Relaxed structures from a DFT study of the reaction N-TaCl4* + N2H4 → N-TaCl3(NHNH2)* + HCl (co-reactant's ligand exchange; following N-H* + TaCl5 → N-TaCl4* + HCl; the grafted Ta is bonded to one N of the surface; one surface proton has also moved) on β-Si3N4(0001) with 6.0 NH2 and 6.0 NH per nm²

They can include metastable forms, forms that only their symmetry keeps from distorting, and reference structures, such as a clean host or a free molecule. Many lattices were held, and may come from another functional. Learned potentials proposed many of the starting structures, and made any amorphous part.

A slab (4 Cl, 48 H, 71 N, 45 Si and 1 Ta atoms), relaxed in r2SCAN+rVV10 with the first 60 atoms held:
169
Lattice="13.1581 0 0 -6.5791 11.3953 0 0 0 27.5" pbc="T T F"
H 10.907 0.976 6
H 6.859 1.361 6
H 1.971 1.461 6
H 4.328 4.775 6
H 0.28 5.159 6
H 8.55 5.26 6
H -2.251 8.573 6
H 6.859 8.958 6
H 1.971 9.058 6
H 4.546 1.866 6.36
H -0.657 2.727 6.36
H 9.269 3.005 6.359
H -2.033 5.664 6.36
H 5.922 6.525 6.36
H 2.689 6.803 6.359
H 4.546 9.463 6.36
H -0.657 10.323 6.36
H -3.89 10.602 6.359
N 8.772 0 7.197
Si 10.487 0.212 7.197
Si 7.731 1.379 7.197
Si 1.52 2.207 7.197
N -0.203 2.392 7.197
N 4.609 2.426 7.197
N 8.752 2.779 7.197
N 2.193 3.798 7.197
Si 3.908 4.011 7.197
Si 1.152 5.177 7.197
Si 8.099 6.006 7.197
N -1.97 6.225 7.197
N 6.376 6.191 7.197
N 2.173 6.577 7.197
N -4.386 7.597 7.197
Si -2.672 7.809 7.197
Si 7.731 8.975 7.197
Si 1.52 9.804 7.197
N -0.203 9.989 7.197
N 4.609 10.023 7.197
N -4.406 10.375 7.197
N 4.386 0 8.649
N 10.985 1.02 8.649
N 1.97 1.372 8.649
N 6.783 1.406 8.649
Si 5.059 1.591 8.649
Si -1.152 2.42 8.649
Si 9.251 3.586 8.649
N -2.193 3.799 8.649
N 4.406 4.818 8.649
N 0.203 5.205 8.649
N 8.549 5.171 8.649
Si -1.52 5.389 8.649
Si 5.427 6.218 8.649
Si 2.672 7.384 8.649
N 4.386 7.597 8.649
N -2.173 8.617 8.649
N 1.97 8.969 8.649
N 6.782 9.003 8.649
Si 5.059 9.188 8.649
Si -1.152 10.017 8.649
Si -3.908 11.183 8.649
Si 10.494 0.198 10.107
Si 7.74 1.383 10.099
Si 1.51 2.206 10.103
N -0.217 2.402 10.101
N 4.614 2.411 10.09
N 8.762 2.786 10.09
N 2.192 3.802 10.133
Si 3.917 3.995 10.102
Si 1.162 5.189 10.084
Si 8.085 6.01 10.099
N -1.962 6.214 10.095
N 6.36 6.185 10.095
N 2.177 6.592 10.097
N -4.383 7.599 10.125
Si -2.664 7.804 10.103
Si 7.737 8.988 10.103
Si 1.507 9.801 10.111
N -0.216 9.987 10.092
N 4.617 10.006 10.1
N -4.401 10.391 10.092
N 2.196 11.39 10.126
N 6.798 1.424 11.545
Si 5.08 1.58 11.547
Si 9.238 3.596 11.549
N 0.206 5.217 11.544
N 8.539 5.174 11.547
Si -1.524 5.382 11.549
N 10.989 1 11.566
N 1.963 1.384 11.555
Si -1.168 2.408 11.556
N 10.956 3.799 11.639
N 4.408 4.789 11.557
Si 5.416 6.193 11.559
Si 2.672 7.407 11.553
N 4.386 7.586 11.648
N -2.146 8.592 11.559
N 1.939 8.966 11.576
N 6.795 9.005 11.553
Si 5.079 9.175 11.561
Si -1.156 10.011 11.556
Si -3.913 11.198 11.555
N -2.194 11.391 11.637
N -0.157 2.447 12.937
N 4.563 2.437 12.923
N 8.749 2.728 12.934
Si 1.205 5.119 12.928
N 6.421 6.199 12.936
N 2.194 6.501 12.944
N 4.564 10.036 12.942
N -0.158 10.059 12.944
N -4.419 10.322 12.926
Si 10.475 0.21 13.031
Si 7.714 1.367 13.022
Si 1.532 2.183 13.035
Si 3.926 4.006 13.036
Si 8.11 6 13.01
N -2.007 6.237 12.973
Si -2.689 7.84 13.024
Si 7.724 8.95 13.022
N 8.777 7.58 13.143
Si 1.536 9.819 13.055
N 8.772 0.011 13.152
N 2.202 3.776 13.185
H 4.212 1.804 13.639
H -2.583 5.617 13.559
H 2.99 6.381 13.582
H 6.086 6.879 13.623
H -3.678 10.279 13.628
H -0.456 10.813 13.573
H 9.468 2.753 13.654
H 4.256 9.422 13.695
H -0.723 2.308 13.773
H -0.67 5.9 14.119
H 1.911 7.924 14.179
N 6.699 1.291 14.398
N 2.035 1.363 14.446
N 4.358 4.886 14.421
N 8.711 5.184 14.413
N 0.139 5.291 14.407
N -2.272 8.778 14.387
N 6.763 8.836 14.427
H -1.409 9.3 14.372
N 10.997 1.048 14.463
N 1.97 8.917 14.462
H 1.777 0.401 14.609
H 6.066 2.054 14.586
H 8.351 4.26 14.61
H 5.306 5.18 14.594
H -0.245 4.397 14.708
H 6.034 9.484 14.679
H 11.893 0.72 14.813
H 7.133 0.934 15.244
H 10.329 0.902 15.219
H 3.771 4.937 15.241
H 0.697 5.704 15.187
H 2.147 1.891 15.299
H 8.707 5.753 15.252
H 7.18 8.435 15.255
H -2.543 8.514 15.328
H -0.301 8.361 15.422
N 0.064 8.501 16.357
Cl 2.242 6.387 16.467
Ta 2.019 8.883 16.464
Cl 2.062 11.248 16.613
Cl 4.42 8.827 16.694
N -0.957 8.106 17.26
H -0.83 7.11 17.456
H -0.742 8.564 18.143
Cl 1.677 8.796 18.819

A slab (4 Cl, 48 H, 71 N, 45 Si and 1 Ta atoms), relaxed in r2SCAN+rVV10 with the first 60 atoms held:
169
Lattice="13.1581 0 0 -6.5791 11.3953 0 0 0 27.5" pbc="T T F"
H 10.907 0.976 6
H 6.859 1.361 6
H 1.971 1.461 6
H 4.328 4.775 6
H 0.28 5.159 6
H 8.55 5.26 6
H -2.251 8.573 6
H 6.859 8.958 6
H 1.971 9.058 6
H 4.546 1.866 6.36
H -0.657 2.727 6.36
H 9.269 3.005 6.359
H -2.033 5.664 6.36
H 5.922 6.525 6.36
H 2.689 6.803 6.359
H 4.546 9.463 6.36
H -0.657 10.323 6.36
H -3.89 10.602 6.359
N 8.772 0 7.197
Si 10.487 0.212 7.197
Si 7.731 1.379 7.197
Si 1.52 2.207 7.197
N -0.203 2.392 7.197
N 4.609 2.426 7.197
N 8.752 2.779 7.197
N 2.193 3.798 7.197
Si 3.908 4.011 7.197
Si 1.152 5.177 7.197
Si 8.099 6.006 7.197
N -1.97 6.225 7.197
N 6.376 6.191 7.197
N 2.173 6.577 7.197
N -4.386 7.597 7.197
Si -2.672 7.809 7.197
Si 7.731 8.975 7.197
Si 1.52 9.804 7.197
N -0.203 9.989 7.197
N 4.609 10.023 7.197
N -4.406 10.375 7.197
N 4.386 0 8.649
N 10.985 1.02 8.649
N 1.97 1.372 8.649
N 6.783 1.406 8.649
Si 5.059 1.591 8.649
Si -1.152 2.42 8.649
Si 9.251 3.586 8.649
N -2.193 3.799 8.649
N 4.406 4.818 8.649
N 0.203 5.205 8.649
N 8.549 5.171 8.649
Si -1.52 5.389 8.649
Si 5.427 6.218 8.649
Si 2.672 7.384 8.649
N 4.386 7.597 8.649
N -2.173 8.617 8.649
N 1.97 8.969 8.649
N 6.782 9.003 8.649
Si 5.059 9.188 8.649
Si -1.152 10.017 8.649
Si -3.908 11.183 8.649
Si 10.492 0.198 10.105
Si 7.738 1.386 10.101
Si 1.513 2.206 10.102
N -0.217 2.398 10.1
N 4.617 2.412 10.092
N 8.761 2.789 10.092
N 2.193 3.801 10.112
Si 3.916 3.996 10.099
Si 1.163 5.185 10.082
Si 8.085 6.011 10.101
N -1.965 6.214 10.091
N 6.36 6.192 10.095
N 2.177 6.593 10.1
N -4.384 7.6 10.127
Si -2.665 7.803 10.103
Si 7.738 8.988 10.103
Si 1.505 9.801 10.106
N -0.218 9.986 10.095
N 4.616 10.005 10.1
N -4.398 10.388 10.094
N 2.193 11.39 10.128
N 1.972 1.382 11.548
N 6.796 1.423 11.549
N 4.407 4.797 11.55
N 0.203 5.213 11.53
Si -1.522 5.387 11.548
N 10.98 1.002 11.563
Si 5.076 1.585 11.554
Si -1.168 2.405 11.554
Si 9.239 3.605 11.55
N 10.959 3.799 11.642
N 8.538 5.181 11.55
Si 5.418 6.194 11.561
Si 2.666 7.4 11.562
N -2.154 8.595 11.56
N 1.942 8.969 11.574
N 6.796 9.007 11.558
Si 5.08 9.175 11.56
Si -1.161 10.009 11.557
Si -3.912 11.2 11.556
N -2.192 11.393 11.641
N 4.382 7.588 11.661
N -0.157 2.404 12.932
N 4.576 2.447 12.935
N 8.743 2.737 12.934
Si 1.179 5.119 12.929
N 6.423 6.195 12.941
N -0.162 10.046 12.947
N 4.564 10.045 12.94
N -4.42 10.333 12.935
Si 10.471 0.217 13.026
Si 7.709 1.38 13.024
Si 1.541 2.185 13.028
Si 3.912 4.012 13.022
Si 8.116 6.004 13.02
N -2 6.245 12.953
N 2.165 6.517 12.973
Si -2.676 7.829 13.026
Si 7.729 8.956 13.026
Si 1.532 9.838 13.03
N 2.196 3.78 13.097
N 8.768 0.021 13.158
N -4.377 7.589 13.165
H 4.185 1.824 13.641
H -2.494 5.621 13.598
H 2.98 6.331 13.581
H 6.067 6.842 13.645
H -3.689 10.319 13.647
H -0.477 10.78 13.588
H 9.445 2.791 13.666
H 4.255 9.417 13.678
H -0.71 2.259 13.773
H 1.961 7.939 14.101
H -0.483 4.264 14.338
N 6.713 1.294 14.415
N 4.256 4.927 14.416
N 0.145 5.066 14.417
N 8.705 5.183 14.423
N -2.242 8.736 14.418
N 1.989 8.93 14.438
N 6.747 8.862 14.432
N 10.972 1.05 14.468
N 2.077 1.441 14.468
H -1.326 9.154 14.483
H 6.05 2.033 14.602
H 8.313 4.276 14.638
H -0.444 5.886 14.557
H 6.084 9.59 14.648
H 1.8 0.5 14.704
H 5.204 5.164 14.661
H 11.869 0.767 14.85
H 10.287 0.964 15.212
H 3.673 4.74 15.236
H 7.153 0.948 15.258
H 2.104 2.058 15.279
H 0.776 4.864 15.285
H 8.75 5.755 15.257
H -0.072 7.806 15.336
H -2.602 8.441 15.315
H 7.191 8.511 15.27
N 0.434 7.69 16.208
Cl 4.104 7.615 16.368
Ta 2.092 8.722 16.396
Cl 1.879 4.304 16.686
Cl 2.021 11.034 16.677
N -0.291 6.806 17.056
H 0.309 5.986 17.218
H -0.388 7.263 17.96
Cl 1.843 8.456 18.728

A slab (4 Cl, 48 H, 71 N, 45 Si and 1 Ta atoms), relaxed in r2SCAN+rVV10 with the first 60 atoms held:
169
Lattice="13.1581 0 0 -6.5791 11.3953 0 0 0 27.5" pbc="T T F"
H 10.907 0.976 6
H 6.859 1.361 6
H 1.971 1.461 6
H 4.328 4.775 6
H 0.28 5.159 6
H 8.55 5.26 6
H -2.251 8.573 6
H 6.859 8.958 6
H 1.971 9.058 6
H 4.546 1.866 6.36
H -0.657 2.727 6.36
H 9.269 3.005 6.359
H -2.033 5.664 6.36
H 5.922 6.525 6.36
H 2.689 6.803 6.359
H 4.546 9.463 6.36
H -0.657 10.323 6.36
H -3.89 10.602 6.359
N 8.772 0 7.197
Si 10.487 0.212 7.197
Si 7.731 1.379 7.197
Si 1.52 2.207 7.197
N -0.203 2.392 7.197
N 4.609 2.426 7.197
N 8.752 2.779 7.197
N 2.193 3.798 7.197
Si 3.908 4.011 7.197
Si 1.152 5.177 7.197
Si 8.099 6.006 7.197
N -1.97 6.225 7.197
N 6.376 6.191 7.197
N 2.173 6.577 7.197
N -4.386 7.597 7.197
Si -2.672 7.809 7.197
Si 7.731 8.975 7.197
Si 1.52 9.804 7.197
N -0.203 9.989 7.197
N 4.609 10.023 7.197
N -4.406 10.375 7.197
N 4.386 0 8.649
N 10.985 1.02 8.649
N 1.97 1.372 8.649
N 6.783 1.406 8.649
Si 5.059 1.591 8.649
Si -1.152 2.42 8.649
Si 9.251 3.586 8.649
N -2.193 3.799 8.649
N 4.406 4.818 8.649
N 0.203 5.205 8.649
N 8.549 5.171 8.649
Si -1.52 5.389 8.649
Si 5.427 6.218 8.649
Si 2.672 7.384 8.649
N 4.386 7.597 8.649
N -2.173 8.617 8.649
N 1.97 8.969 8.649
N 6.782 9.003 8.649
Si 5.059 9.188 8.649
Si -1.152 10.017 8.649
Si -3.908 11.183 8.649
Si 10.492 0.2 10.105
Si 7.739 1.388 10.102
Si 1.503 2.205 10.101
N -0.22 2.395 10.096
N 4.617 2.418 10.094
N 8.764 2.787 10.091
N 2.188 3.799 10.125
Si 3.909 3.998 10.096
Si 1.154 5.182 10.099
Si 8.09 6.007 10.1
N -1.962 6.214 10.09
N 6.362 6.186 10.09
N 2.189 6.583 10.106
N -4.386 7.598 10.122
Si -2.666 7.801 10.101
Si 7.741 8.99 10.1
Si 1.501 9.806 10.108
N -0.219 9.987 10.096
N 4.613 10.005 10.099
N -4.399 10.394 10.093
N 2.193 11.389 10.126
N 6.796 1.423 11.548
N 4.382 4.823 11.547
N 8.534 5.171 11.548
Si 2.7 7.435 11.516
N -2.167 8.603 11.548
N 4.388 0.006 11.642
N 10.991 0.997 11.558
N 1.958 1.385 11.553
Si 5.083 1.587 11.555
Si -1.168 2.403 11.558
Si 9.243 3.596 11.558
N 10.964 3.797 11.644
N 0.21 5.242 11.556
Si -1.525 5.389 11.553
Si 5.43 6.202 11.552
N 4.399 7.597 11.649
N 1.935 8.96 11.577
N 6.801 9.02 11.551
Si 5.089 9.196 11.564
Si -1.164 10.008 11.561
Si -3.909 11.204 11.556
N -0.148 2.43 12.928
N 4.574 2.464 12.932
N 8.745 2.726 12.936
N 6.428 6.214 12.931
N -2.025 6.257 12.932
N -0.165 10.015 12.941
N 4.558 10.05 12.939
N -4.407 10.337 12.936
Si 10.471 0.23 13.033
Si 7.713 1.363 13.026
Si 1.543 2.211 13.018
Si 3.91 4.021 13.01
Si 1.083 5.103 13.028
Si 8.125 6.007 13.014
N 2.191 6.561 13.023
Si -2.686 7.836 13.016
Si 7.735 8.967 13.017
N 8.768 0.003 13.141
N -4.387 7.597 13.148
Si 1.525 9.819 13.055
N 2.198 3.819 13.151
H 3.054 6.278 13.547
H 4.197 1.835 13.642
H 9.49 2.688 13.633
H -2.464 5.629 13.609
H 6.104 6.919 13.597
H -3.65 10.283 13.621
H -0.523 10.664 13.645
H -0.536 3.008 13.671
H 1.803 7.298 13.655
H 4.309 9.439 13.713
N 10.899 1.12 14.439
N 6.714 1.275 14.416
N 2.116 1.414 14.428
N 4.294 5.005 14.361
N 0.116 5.137 14.425
N 8.696 5.186 14.416
N -2.284 8.753 14.408
N 6.754 8.87 14.413
H 5.251 5.279 14.524
H -0.6 5.851 14.472
N 1.931 8.958 14.492
H 1.825 0.458 14.585
H 11.881 1.251 14.636
H 6.087 2.037 14.624
H 8.386 4.238 14.581
H -1.312 8.927 14.625
H 6.098 9.596 14.658
H 7.164 0.912 15.249
H 3.777 4.882 15.221
H 7.174 8.477 15.243
H 10.401 0.815 15.27
H 2.085 1.958 15.281
H 0.632 5.099 15.297
H 8.697 5.729 15.268
H -2.767 8.47 15.251
Ta 2.088 8.83 16.302
Cl 2.296 6.456 16.642
Cl 4.455 8.961 16.562
Cl 2.016 11.177 16.816
Cl -0.206 8.637 16.92
N 2.277 8.78 18.741
H 2.165 7.812 19.038
H 3.237 9.015 18.986
H 0.483 9.343 19.335
H 1.553 10.526 19.306
N 1.431 9.569 19.638

A slab (4 Cl, 48 H, 71 N, 45 Si and 1 Ta atoms), relaxed in r2SCAN+rVV10 with the first 60 atoms held:
169
Lattice="13.1581 0 0 -6.5791 11.3953 0 0 0 27.5" pbc="T T F"
H 10.907 0.976 6
H 6.859 1.361 6
H 1.971 1.461 6
H 4.328 4.775 6
H 0.28 5.159 6
H 8.55 5.26 6
H -2.251 8.573 6
H 6.859 8.958 6
H 1.971 9.058 6
H 4.546 1.866 6.36
H -0.657 2.727 6.36
H 9.269 3.005 6.359
H -2.033 5.664 6.36
H 5.922 6.525 6.36
H 2.689 6.803 6.359
H 4.546 9.463 6.36
H -0.657 10.323 6.36
H -3.89 10.602 6.359
N 8.772 0 7.197
Si 10.487 0.212 7.197
Si 7.731 1.379 7.197
Si 1.52 2.207 7.197
N -0.203 2.392 7.197
N 4.609 2.426 7.197
N 8.752 2.779 7.197
N 2.193 3.798 7.197
Si 3.908 4.011 7.197
Si 1.152 5.177 7.197
Si 8.099 6.006 7.197
N -1.97 6.225 7.197
N 6.376 6.191 7.197
N 2.173 6.577 7.197
N -4.386 7.597 7.197
Si -2.672 7.809 7.197
Si 7.731 8.975 7.197
Si 1.52 9.804 7.197
N -0.203 9.989 7.197
N 4.609 10.023 7.197
N -4.406 10.375 7.197
N 4.386 0 8.649
N 10.985 1.02 8.649
N 1.97 1.372 8.649
N 6.783 1.406 8.649
Si 5.059 1.591 8.649
Si -1.152 2.42 8.649
Si 9.251 3.586 8.649
N -2.193 3.799 8.649
N 4.406 4.818 8.649
N 0.203 5.205 8.649
N 8.549 5.171 8.649
Si -1.52 5.389 8.649
Si 5.427 6.218 8.649
Si 2.672 7.384 8.649
N 4.386 7.597 8.649
N -2.173 8.617 8.649
N 1.97 8.969 8.649
N 6.782 9.003 8.649
Si 5.059 9.188 8.649
Si -1.152 10.017 8.649
Si -3.908 11.183 8.649
Si 10.492 0.201 10.105
Si 7.739 1.388 10.102
Si 1.503 2.205 10.1
N -0.22 2.396 10.096
N 4.617 2.418 10.094
N 8.764 2.788 10.091
N 2.188 3.8 10.126
Si 3.909 3.998 10.096
Si 1.154 5.182 10.099
Si 8.09 6.007 10.1
N -1.963 6.214 10.09
N 6.362 6.187 10.09
N 2.189 6.583 10.106
N -4.386 7.598 10.122
Si -2.666 7.801 10.101
Si 7.741 8.99 10.1
Si 1.501 9.806 10.108
N -0.219 9.987 10.096
N 4.613 10.005 10.098
N -4.399 10.394 10.094
N 2.193 11.389 10.126
N 6.796 1.423 11.548
N 4.381 4.824 11.547
N 8.534 5.172 11.548
Si 2.7 7.435 11.517
N -2.168 8.603 11.547
N 4.387 0.006 11.643
N 10.991 0.997 11.557
N 1.958 1.385 11.553
Si 5.082 1.588 11.555
Si -1.168 2.403 11.558
Si 9.242 3.595 11.558
N 10.964 3.797 11.644
N 0.21 5.241 11.556
Si -1.525 5.389 11.553
Si 5.43 6.203 11.552
N 4.399 7.598 11.65
N 1.935 8.96 11.577
N 6.8 9.02 11.551
Si 5.088 9.196 11.564
Si -1.164 10.008 11.561
Si -3.909 11.204 11.556
N -0.148 2.429 12.928
N 4.574 2.464 12.932
N 8.744 2.727 12.937
N 6.427 6.214 12.932
N -2.025 6.257 12.932
N -0.164 10.014 12.942
N 4.558 10.051 12.939
N -4.407 10.336 12.936
Si 10.47 0.231 13.033
Si 7.712 1.364 13.026
Si 1.543 2.211 13.019
Si 3.909 4.021 13.009
Si 1.082 5.102 13.028
Si 8.125 6.006 13.014
N 2.19 6.561 13.023
Si -2.686 7.836 13.016
Si 7.734 8.967 13.016
N 8.767 0.005 13.139
N -4.387 7.597 13.148
Si 1.525 9.82 13.055
N 2.197 3.819 13.152
H 3.052 6.278 13.548
H 4.197 1.835 13.642
H 9.49 2.689 13.634
H -2.463 5.629 13.61
H 6.105 6.92 13.598
H -3.65 10.283 13.621
H -0.522 10.663 13.645
H -0.538 3.004 13.672
H 1.801 7.298 13.655
H 4.305 9.44 13.712
N 10.897 1.121 14.439
N 6.712 1.275 14.415
N 2.116 1.414 14.429
N 4.292 5.005 14.361
N 0.115 5.135 14.425
N 8.696 5.186 14.416
N -2.284 8.752 14.408
N 6.751 8.869 14.411
H 5.25 5.279 14.524
H -0.598 5.853 14.476
N 1.935 8.962 14.493
H 1.825 0.459 14.589
H 11.878 1.247 14.642
H 6.086 2.038 14.624
H 8.385 4.239 14.584
H -1.312 8.927 14.625
H 6.097 9.596 14.655
H 7.161 0.909 15.248
H 3.776 4.877 15.221
H 7.177 8.484 15.242
H 10.393 0.819 15.268
H 2.091 1.959 15.28
H 0.63 5.089 15.297
H 8.701 5.731 15.268
H -2.767 8.471 15.251
Ta 2.087 8.843 16.303
Cl 2.283 6.468 16.647
Cl 4.457 8.992 16.565
Cl 2.003 11.192 16.811
Cl -0.205 8.676 16.922
N 2.276 8.83 18.746
H 2.489 9.781 19.041
H 3.002 7.034 19.126
H 4.112 8.179 19.052
H 1.355 8.639 19.136
N 3.208 7.969 19.477

A slab (4 Cl, 48 H, 71 N, 45 Si and 1 Ta atoms), relaxed in r2SCAN+rVV10 with the first 60 atoms held:
169
Lattice="13.1581 0 0 -6.5791 11.3953 0 0 0 27.5" pbc="T T F"
H 10.907 0.976 6
H 6.859 1.361 6
H 1.971 1.461 6
H 4.328 4.775 6
H 0.28 5.159 6
H 8.55 5.26 6
H -2.251 8.573 6
H 6.859 8.958 6
H 1.971 9.058 6
H 4.546 1.866 6.36
H -0.657 2.727 6.36
H 9.269 3.005 6.359
H -2.033 5.664 6.36
H 5.922 6.525 6.36
H 2.689 6.803 6.359
H 4.546 9.463 6.36
H -0.657 10.323 6.36
H -3.89 10.602 6.359
N 8.772 0 7.197
Si 10.487 0.212 7.197
Si 7.731 1.379 7.197
Si 1.52 2.207 7.197
N -0.203 2.392 7.197
N 4.609 2.426 7.197
N 8.752 2.779 7.197
N 2.193 3.798 7.197
Si 3.908 4.011 7.197
Si 1.152 5.177 7.197
Si 8.099 6.006 7.197
N -1.97 6.225 7.197
N 6.376 6.191 7.197
N 2.173 6.577 7.197
N -4.386 7.597 7.197
Si -2.672 7.809 7.197
Si 7.731 8.975 7.197
Si 1.52 9.804 7.197
N -0.203 9.989 7.197
N 4.609 10.023 7.197
N -4.406 10.375 7.197
N 4.386 0 8.649
N 10.985 1.02 8.649
N 1.97 1.372 8.649
N 6.783 1.406 8.649
Si 5.059 1.591 8.649
Si -1.152 2.42 8.649
Si 9.251 3.586 8.649
N -2.193 3.799 8.649
N 4.406 4.818 8.649
N 0.203 5.205 8.649
N 8.549 5.171 8.649
Si -1.52 5.389 8.649
Si 5.427 6.218 8.649
Si 2.672 7.384 8.649
N 4.386 7.597 8.649
N -2.173 8.617 8.649
N 1.97 8.969 8.649
N 6.782 9.003 8.649
Si 5.059 9.188 8.649
Si -1.152 10.017 8.649
Si -3.908 11.183 8.649
Si 10.492 0.201 10.105
Si 7.739 1.388 10.102
Si 1.503 2.205 10.1
N -0.22 2.396 10.096
N 4.617 2.418 10.094
N 8.764 2.787 10.091
N 2.188 3.8 10.125
Si 3.909 3.998 10.096
Si 1.154 5.183 10.099
Si 8.09 6.007 10.1
N -1.962 6.214 10.09
N 6.362 6.186 10.09
N 2.189 6.584 10.106
N -4.386 7.598 10.122
Si -2.666 7.801 10.101
Si 7.741 8.99 10.1
Si 1.501 9.806 10.108
N -0.219 9.986 10.096
N 4.613 10.005 10.098
N -4.399 10.394 10.093
N 2.193 11.389 10.126
N 6.796 1.423 11.548
N 4.382 4.824 11.547
N 8.534 5.172 11.548
Si 2.701 7.435 11.517
N -2.167 8.603 11.548
N 4.387 0.006 11.642
N 10.991 0.997 11.558
N 1.958 1.385 11.553
Si 5.083 1.588 11.555
Si -1.168 2.403 11.558
Si 9.243 3.596 11.557
N 10.964 3.797 11.644
N 0.211 5.242 11.557
Si -1.525 5.389 11.554
Si 5.43 6.202 11.551
N 4.399 7.598 11.649
N 1.935 8.96 11.578
N 6.8 9.02 11.551
Si 5.089 9.196 11.564
Si -1.165 10.008 11.561
Si -3.909 11.204 11.556
N -0.148 2.43 12.928
N 4.574 2.464 12.932
N 8.744 2.727 12.936
N 6.428 6.214 12.931
N -2.025 6.257 12.932
N -0.165 10.015 12.942
N 4.558 10.051 12.938
N -4.407 10.336 12.936
Si 10.47 0.23 13.033
Si 7.712 1.364 13.027
Si 1.543 2.212 13.019
Si 3.91 4.021 13.01
Si 1.084 5.103 13.029
Si 8.125 6.006 13.013
N 2.192 6.562 13.023
Si -2.686 7.836 13.016
Si 7.735 8.966 13.016
N 8.768 0.005 13.14
N -4.387 7.596 13.148
Si 1.524 9.821 13.054
N 2.198 3.819 13.151
H 3.054 6.278 13.548
H 4.198 1.834 13.642
H 9.489 2.689 13.634
H -2.464 5.629 13.61
H 6.104 6.918 13.598
H -3.65 10.283 13.621
H -0.523 10.663 13.645
H -0.537 3.007 13.672
H 1.803 7.297 13.656
H 4.312 9.441 13.714
N 10.897 1.12 14.44
N 6.715 1.275 14.416
N 2.116 1.413 14.428
N 4.294 5.004 14.361
N 0.118 5.139 14.427
N 8.696 5.186 14.416
N -2.285 8.753 14.408
N 6.753 8.87 14.412
H 5.251 5.278 14.526
H -0.599 5.852 14.472
N 1.933 8.961 14.491
H 1.826 0.458 14.584
H 11.879 1.249 14.638
H 6.088 2.037 14.626
H 8.384 4.239 14.582
H -1.314 8.927 14.627
H 6.099 9.597 14.656
H 7.165 0.91 15.249
H 3.777 4.881 15.221
H 7.174 8.478 15.243
H 10.397 0.814 15.27
H 2.085 1.956 15.281
H 0.638 5.108 15.298
H 8.695 5.73 15.268
H -2.77 8.47 15.25
Ta 2.093 8.84 16.297
Cl 4.451 9.013 16.55
Cl 2.311 6.478 16.637
Cl 2 11.188 16.83
Cl -0.206 8.655 16.915
N 2.109 8.826 18.772
H 3.914 9.636 18.929
H 1.765 7.911 19.049
H 1.375 9.503 18.969
N 3.302 9.093 19.532
H 3.066 9.665 20.336
